Stillinger-Weber (force field) run on Hg6S2Se3Te in P3m1, -1% biaxial strain parallel to (0001) finished: ΔE vs. the undeformed cell = 1.470 meV/atom, direction-averaged in-plane stress σ_ip (positive for tension) = -0.848 GPa
r2SCAN run on K2Zn6O7 in P42/mnm, +1.5% biaxial strain parallel to (100) finished: ΔE vs. the undeformed cell = 0.738 meV/atom, direction-averaged in-plane stress σ_ip (positive for tension) = 1.942 GPa
PBE run on Ti4NbN5 in I4/m, -1.5% biaxial strain parallel to (001) finished: ΔE vs. the undeformed cell = 9.838 meV/atom, direction-averaged in-plane stress σ_ip (positive for tension) = -11.00 GPa
PET-OMat-S (machine-learned potential) run on K2MnCoF6 in P4/mmm, +1.6% [100] uniaxial strain (remark: not the ground state) finished: ΔE vs. the undeformed cell = 1.047 meV/atom, uniaxial stress (tension positive) = 1.393 GPa
PET-OMat-S (machine-learned potential) run on Ga2AlSb3 in C2/m, -2% biaxial strain parallel to (001) finished: ΔE vs. the undeformed cell = 6.370 meV/atom, direction-averaged in-plane stress σ_ip (positive for tension) = -2.252 GPa
MACE-MPA-0 (machine-learned potential) run on Hf2ZrTiO8 in P-42m, uniaxial strain ∥ [110]: -3%, transverse dimensions constant finished: ΔE vs. the undeformed cell = 8.454 meV/atom, uniaxial stress (tension positive) = -8.425 GPa
MEAM (force field) run on FeCoMnNi in Pmmm, -2% [100] uniaxial strain finished: ΔE vs. the undeformed cell = 1.746 meV/atom, uniaxial stress (tension positive) = -2.349 GPa
MACE-MPA-0 (machine-learned potential) run on CrMoC2 in R-3m, -1% biaxial strain parallel to (0001) finished: ΔE vs. the undeformed cell = 2.846 meV/atom, direction-averaged in-plane stress σ_ip (positive for tension) = -4.904 GPa